Calculated properties

We ran PBEsol on ScAsO<sub>3</sub> in R3m, #160 and found that its lowest optical phonon at the zone centre (negative if imaginary) is 163.2 cm⁻¹, its mean electronic relative permittivity is 4.105, its long-wavelength refractive index (mean over directions) is 2.026 and its birefringence (extraordinary less ordinary index) is -0.139.

We ran r²SCAN+rVV10 on LiYbRhSb in F-43m, #216 (remark: 4f moments left out) and found that its density of states within about 0.2 eV of the Fermi level is 0.573 states/eV per atom, its mean Fermi velocity is 4.452 10⁵ m/s and its largest spin moment on one atom is 0.000 μB.

We ran HSE06 on MgPt<sub>6</sub>Ga in P4/mmm, #123 and found that its density of states within about 0.2 eV of the Fermi level is 0.535 states/eV per atom, its shear modulus (Hill average) is 85.96 GPa, its Young's modulus (Hill average) is 228.8 GPa, its elastic constant C11 is 299.6 GPa, its elastic constant C12 is 189.5 GPa and its elastic constant C13 is 185.0 GPa.

We ran PET-OMat-S (machine-learned potential) on Co6TiSi4 in P-6m2 and found that its energy of formation is -0.57 eV/atom.

We ran PBEsol on SrRh<sub>2</sub>SiGe in I4mm, #107 (remark: without LO-TO splitting) and found that its top optical phonon is 355 cm-1.

When 1T-PtS2 in P-3m1 is calculated with LDA, the calculated smallest direct gap is 0.724 eV.

When In<sub>4</sub>Al<sub>2</sub>PAs<sub>5</sub> in P3m1, #156 is calculated with PBEsol, the hole mass (harmonic mean over directions) is 0.086 m_e, the shear modulus (Hill average) is 30.22 GPa, the Young's modulus (Hill average) is 78.06 GPa, the elastic constant C11 is 105.9 GPa and the elastic constant C12 is 45.24 GPa.

We ran r²SCAN on Mn<sub>2</sub>SiGe in P2<sub>1</sub>, #4 and found that its volume is 12.6 Å³/atom.